Calculated properties

Within r2SCAN+DMFT at 600 K with no U on the anions, triclinic MgTaV2O6 (P1) (double counting: following, bands: r2scan, kelvin: 600, wavelength: 633) is found to have a reflectivity at 633 nm (DMFT) of 16 %, an optical absorption coefficient α at λ = 633 nm (DMFT) of 4.4 per μm, a threshold energy hν for an absorption coefficient of 5 per μm (insulator, DMFT) of 2.2 eV and a DMFT solar absorptance of a 200 nm film of 46 %.
Within r2SCAN+DMFT at 600 K with no U on the anions, triclinic YTiO3 (P-1) (double counting: following, bands: r2scan, kelvin: 600, wavelength: 633) is found to have a reflectivity at 633 nm (DMFT) of 14 %, an optical absorption coefficient α at λ = 633 nm (DMFT) of 3.9 per μm, a threshold energy hν for an absorption coefficient of 5 per μm (insulator, DMFT) of 2.1 eV and a fraction of incident solar energy absorbed by the 200 nm insulating layer in DMFT of 48 %.
monoclinic TiNbO4 (Pc) (double counting: following, bands: r2scan, kelvin: 600, wavelength: 633) was studied in r2SCAN+DMFT at 600 K with no U on the anions, where its reflectivity at 633 nm (DMFT) equals 16 %, its optical absorption coefficient α at λ = 633 nm (DMFT) equals 6.3 per μm, its threshold energy hν for an absorption coefficient of 5 per μm (insulator, DMFT) equals 1.1 eV and its fraction of incident solar energy absorbed by the 200 nm insulating layer in DMFT equals 59 %.
Within r2SCAN+DMFT at 600 K with no U on the anions, VSbO4 (I41md) (double counting: following, bands: r2scan, kelvin: 600, wavelength: 633) is found to have a reflectivity at 633 nm (DMFT) of 15 %, an optical absorption coefficient α at λ = 633 nm (DMFT) of 5.2 per μm, a threshold energy hν for an absorption coefficient of 5 per μm (insulator, DMFT) of 1.3 eV and a fraction of incident solar energy absorbed by the 200 nm insulating layer in DMFT of 59 %.
hexagonal CuCrS2 (P63mc) (double counting: following, bands: r2scan, kelvin: 600, wavelength: 633) was studied in r2SCAN+DMFT at 600 K with no U on the anions, where its reflectivity at 633 nm (DMFT) equals 43 %, its optical absorption coefficient α at λ = 633 nm (DMFT) equals 35.5 per μm, its threshold energy hν for an absorption coefficient of 5 per μm (insulator, DMFT) equals 1.1 eV and its fraction of incident solar energy absorbed by the 200 nm insulating layer in DMFT equals 82 %.
tetragonal PbVO3 (I4/m) (double counting: following, bands: r2scan, kelvin: 600, wavelength: 633) was studied in r2SCAN+DMFT at 600 K with no U on the anions, where its reflectivity at 633 nm (DMFT) equals 19 %, its optical absorption coefficient α at λ = 633 nm (DMFT) equals 3.2 per μm, its threshold energy hν for an absorption coefficient of 5 per μm (insulator, DMFT) equals 3.1 eV and its fraction of incident solar energy absorbed by the 200 nm insulating layer in DMFT equals 51 %.
rhombohedral Ni3MnO6 (R3) (double counting: following, bands: r2scan, kelvin: 600, wavelength: 633) was studied in r2SCAN+DMFT at 600 K with no U on the anions, where its reflectivity at 633 nm (DMFT) equals 30 %, its optical absorption coefficient α at λ = 633 nm (DMFT) equals 24.6 per μm, its threshold energy hν for an absorption coefficient of 5 per μm (insulator, DMFT) equals 0.7 eV and its DMFT solar absorptance of a 200 nm film equals 93 %.